{"compound": "α-cristobalite SiO2(101) with 4.9 Si-CH3 per nm²", "system": "etch step (*O)3Si(CH3) + HF(g) → (*O)2SiF(CH3) + *OH (HF breaking the Si-O back bond), 1.63 nm² cell", "method": "rev-vdW-DF2//r²SCAN+rVV10", "remark": "not checked against measurements", "energy of adsorption before reaction (negative = favourable) [eV]": -0.41, "energy of reaction (infinitely separated reactants to product) [eV]": 0.62, "ΔE_r for the best of the sites examined (separated reactants to product) [eV]": -0.35}